Simulation summary

The reaction PH2* → PH* + H* (decomposition of an adsorbed fragment; the group's H moves to a surface Si atom that is three or more bonds from its site, and its P atom bonds to a surface Si atom that is two bonds from its site) at the two atoms of one dimer (Si-PH2 and Si-H) on otherwise bare Si(001)-(2×1) with one C atom immediately beneath the site (2.36 nm² supercell) was studied in rev-vdW-DF2//r²SCAN+rVV10 (remark: not checked against measurements; the initial surface has a lower form), where its reaction energy equals -1.33 eV and its reaction energy (to the product, at the best site found) equals -1.38 eV.
Within r²SCAN+rVV10//rev-vdW-DF2, the reaction CH3F* → CH3* + F* on N-terminated ε-TaN(10-11) (remark: not checked against measurements) is found to have a reaction energy (each species adsorbed separately) of -3.15 eV.